Simulation summary

| formula | symmetry | case | functional | lattice parameter a [Å] | b [Å] | lattice parameter c [Å] | avg. dopant–NN distance (3 neighbors) [Å] | atomic volume change ΔΩ/Ω_0 [%] |
|---|---|---|---|---|---|---|---|---|
| NbV₃O₈ | Pmm2 | N incorporated on the O sublattice (N(O)) (site 1 of 6), 12.5% N doping | PBEsol | 3.850 | 6.237 | 7.827 | 1.881 | -5.344 |